| compound | symmetry | case | theory | remark | result |
|---|---|---|---|---|---|
| monoclinic ZrO2 | P21/c | Mn on Zr's site, charge -2, spin 5/2, about C1 symmetry, nucleus: Zr with 7 O at 1.97 to 2.33 Å, 3.85 Å from the atom with the most spin | PBEsol on HSE06 geometries | not checked against measurements | quadrupole coupling eQVzz/h of ⁹¹Zr -21.7 MHz |
| HfZrO4 | Pc | La on Hf's site next to Mg on Hf's site, polar orthorhombic phase, Hf and Zr in alternate (001) planes, charge 0, spin 1/2, about C1 symmetry, nucleus: Zr with 7 O at 2.04 to 2.30 Å, 2.1 Å from the atom with the most spin | HSE | a lower, rearranged state exists | quadrupole coupling eQVzz/h of ⁹¹Zr -51.5 MHz; field-gradient asymmetry η 0.35; net spin on the atom (in its Voronoi cell) -0.008 electrons; net s spin on the atom (in its PAW sphere) -0.002 electrons; net d spin on the atom (in its PAW sphere) -0.007 electrons |